Calculated properties

## Si(100)-(2×1) surface with all dimers doubly occupied by Br (one per dimer atom), one impact of a neutral 25 eV Kr atom, incident along the normal, aimed at a point 0.1 Å from the highest Si atom, on a line that passes 0.77 Å from Br 2.1 Å above the top and 0.10 Å from Si at the top, slab at 0 K, depths below the host's highest atom, negative above it
r²SCAN molecular dynamics results
remark: one trajectory, not a mean
distance between the projectile and the closest atom at time 59.9 fs: 2.66 Å
distance between the projectile and the closest atom at time 90.3 fs: 2.54 Å
distance between the projectile and the closest atom at time 215 fs: 3.31 Å
distance between the projectile and the closest atom at time 340.5 fs: 3.86 Å
distance between the projectile and the closest atom at time 424.5 fs: 3.59 Å
distance between the projectile and the closest atom at time 550.5 fs: 3.79 Å